Calculated properties

At the ωB97M-V/SMD//B3LYP-D4 with 12 explicit outer waters level, [Rh(NH<sub>2</sub>OH)(H<sub>2</sub>O)<sub>5</sub>]³⁺ in aqueous solution (octahedral, singlet, ligand bound by 1 amine N, protonated at O on N; ligand, in any protonation state: hydroxylamine) shows a summed IAO partial charge of the outer waters of 0.90 e. At the ωB97M-V/SMD//B3LYP-D4 with 12 explicit outer waters level, [Te(HO<sub>2</sub>)(OH)<sub>3</sub>(H<sub>2</sub>O)](aq) (square pyramidal, singlet, ligand bound by 1 O, protonated at O; ligand, in any protonation state: peroxide) shows a summed IAO partial charge of the outer waters of 0.10 e. According to ωB97M-V/SMD//B3LYP-D4 with 12 explicit outer waters, [Zr(C<sub>6</sub>H<sub>4</sub>NO<sub>2</sub>)(OH)<sub>3</sub>(H<sub>2</sub>O)](aq) (octahedral, singlet, ligand bound by 1 carboxyl O and 1 ring N; ligand, in any protonation state: picolinate) has a summed IAO partial charge of the outer waters of 0.00 e.